First-principles data

Formula, Space group, Case, Functional, Result
ordered Mo₀.₂₅W₀.₇₅, "Fm3̄m, cubic", on the lattice of TaW3, PBEsol, mean nearest-neighbor separation 2.752 Å; average distance from the Mo site to its 8 nearest neighbors 2.752 Å
ordered BaZr₀.₅Ti₀.₅O₃, "P4/mmm, tetragonal", "+1.6% uniaxial strain along [110], other dimensions held", r²SCAN, mean nearest-neighbor separation 2.192 Å; shortest center-to-vertex distance in the O coordination polyhedron 1.944 Å; maximum first-shell O–neighbour separation r_max 2.141 Å
ordered Cd₀.₅Zn₀.₅S, "P3m1, trigonal", "-3.6% uniaxial strain along [0001], other dimensions held", PBEsol, mean nearest-neighbor separation 2.344 Å; shortest center-to-vertex distance in the Cd coordination polyhedron 2.455 Å; maximum first-shell Cd–neighbour separation r_max 2.473 Å
beta-Li₃PO₄, -, "+1.5% biaxial strain in the (100) plane, other dimensions held", PBE, mean nearest-neighbor separation 1.713 Å; shortest center-to-vertex distance in the P coordination polyhedron 1.561 Å; maximum first-shell P–neighbour separation r_max 1.565 Å
PbSi₆C₇, "R3m, rhombohedral", "-1.5% biaxial strain in the (0001) plane, other dimensions held", PBEsol, mean nearest-neighbor separation 1.891 Å; shortest center-to-vertex distance in the Si coordination polyhedron 1.825 Å; maximum first-shell Si–neighbour separation r_max 1.904 Å
ordered PtSi₀.₅Ge₀.₅, "Pmc2₁, orthorhombic", "+1.5% uniaxial strain along [100], other dimensions held", PBE, mean nearest-neighbor separation 2.458 Å; shortest center-to-vertex distance in the Si coordination polyhedron 2.413 Å; maximum first-shell Si–neighbour separation r_max 3.022 Å
NiFePBr, -, "nanosheet, +1.6% uniaxial strain in its plane, at right angles to a shortest lattice vector, other dimensions held", PBEsol, mean nearest-neighbor separation 2.199 Å; vertical height h between the lowest and highest atoms 2.738 Å; shortest center-to-vertex distance in the Fe coordination polyhedron 2.147 Å; maximum first-shell Fe–neighbour separation r_max 2.576 Å
HfZr₂NbO₈, "I4̄, tetragonal", "-3% uniaxial strain along [001], other dimensions held", PBE, mean nearest-neighbor separation 2.043 Å; shortest center-to-vertex distance in the Nb coordination polyhedron 1.989 Å; maximum first-shell Nb–neighbour separation r_max 1.989 Å